DFT results

AgPd6Fe2, (001) surface slab, film thickness ~8 Å, plane indexed on the ordered lattice
functional: HSE
calculated band gap: 0.00 eV

Al2Ru (I4/mmm), Hf-for-Ru substitution (Hf_Ru), on 1 of 9 sublattice sites
functional: AM05
remark: doubtful: it includes the strain energy of another functional's geometry
substitutional energy: 3.19 eV

Co2WTi3 (P4/mmm)
functional: HSE
density of states within about 0.4 eV of the Fermi energy: 0.598 states/eV per atom

Au3AgSn3 (R-3), (10-11) surface, 12.9 Å film
functional: GGA-PBEsol
work function: 4.30 eV

Rb2P2MnS6 (P21/c), (010) surface, 6.1 Å film
functional: DFT-LDA
remark: doubtful: it includes the strain energy of another functional's geometry
surface energy: 0.19 J/m²

vacancy-ordered double perovskite TiK2Cl6, Ba-for-K substitution (Ba_K), on 1 of 8 sublattice sites
functional: GGA-PBEsol
cell spin magnetic moment: 1 μ_B
largest single-site spin moment (m_max): 0.221 μ_B

H2Ti6O13 (C2/m), neutral O vacancy defect (Vac_O) (site 4 of 7), cell size N_atoms = 42
functional: PBEsol+DMFT
remark: doubtful: differences from other cells or methods may come from unequal k-meshes, smearings or other settings
maximum dynamically screened moment of a d shell in the paramagnetic state: 0.836 μ_B
max. d-shell μ_inst: 1.384 μ_B

HZn2BO4 (P21), neutral B vacancy defect (Vac_B), cell size N_atoms = 32
functional: DD-r2SCANH
calculated gap between the highest occupied and lowest unoccupied levels: 5.607 eV
cell spin magnetic moment: 1 μ_B
largest single-site spin moment (m_max): 0.775 μ_B

ordered ScP0.5As0.5 (R-3m), N-for-P substitution (N_P), on 1 of 13 sublattice sites
functional: DFT-LDA
remark: doubtful: it includes the strain energy of another functional's geometry
substitutional energy: 0.18 eV

Zn4CoHf5 (P4/mmm)
functional: SevenNet-l3i5 (machine-learned potential)
remark: doubtful: it relaxed to a cell whose proportions differ from the given one's by over 8%
bulk modulus B0: 125 GPa

NiRuW2 (P4/mmm)
functional: GGA-PBEsol
density of states within about 0.4 eV of the Fermi energy: 0.603 states/eV per atom

Zn6S5Se (C222), neutral S vacancy defect (Vac_S) (site 2 of 3), cell size N_atoms = 24
functional: r²SCAN
calculated largest gap near EF: 2.188 eV
calculated gap between the highest occupied and lowest unoccupied levels: 2.188 eV